Simulation summary

1. GaAgGeSe4 [No. 82]: G0W0@r2SCAN, with spin-orbit coupling where it matters, at 300 K valence-band density of states mass from G₀W₀ 2.06 m₀
2. kesterite ZnAg2GeS4 [No. 82]: G0W0@r2SCAN, with spin-orbit coupling where it matters, at 300 K valence-band density of states mass from G₀W₀ 1.06 m₀
3. Na2MgSiO4 [Pc]: G0W0@r2SCAN, with spin-orbit coupling where it matters, at 300 K valence-band density of states mass from G₀W₀ 5.87 m₀
4. ordered MgSe0.5S0.5 [No. 166]: G0W0@r2SCAN, with spin-orbit coupling where it matters, at 300 K valence-band density of states mass from G₀W₀ 0.99 m₀